Mg2Hg3SeTe4 (R3m)
functional: PET-OMAD-S+D3(BJ) (machine-learned potential)
formation energy: -0.35 eV/atom

orthorhombic platinum silicide, uniaxial strain ∥ [010]: +2%
functional: DFT-PBEsol
longest distance from Pt to its first shell of neighbours: 2.906 Å
mean transverse strain: -0.685 %

Ca3CTe (Pm-3m), -1.5% uniaxial strain along [001]
functional: DFT-PBEsol
energy relative to the unstrained cell: 1.628 meV/atom
uniaxial stress, positive in tension: -1.539 GPa

MnZnSe2 (P3m1)
functional: DFT-PBEsol
formation energy: -0.43 eV/atom

CrCoF2Cl2 (Cmmm)
functional: DFT (LDA)
calculated band gap: 0.00 eV

MgZn4O5 (R3m)
functional: PBE+D3(BJ)
remark: doubtful: it includes the strain energy of another functional's geometry
formation energy: -1.66 eV/atom

Ga4AlAs4Sb (Imm2), uniaxial strain ∥ [001]: -2.4%
functional: DFT-PBEsol
energy relative to the unstrained cell: 2.983 meV/atom
uniaxial stress, positive in tension: -1.595 GPa

In8N7As (R3)
functional: PET-OMat-S (machine-learned potential)
remark: without LO-TO splitting
highest zone-center phonon: 516 cm-1

Sn3SiO8 (Immm)
functional: rSCAN
electron effective mass: 0.24 m_e

PtNiAl2 (P21)
functional: DFT-PBE
calculated band gap: 0.00 eV

GeSiO4 (F-43m)
functional: GW (G0W0 from PBE)
calculated smallest direct gap: 7.851 eV

GeSSe (P3m1)
functional: DFT (LDA)
elastic constant C44: 11.80 GPa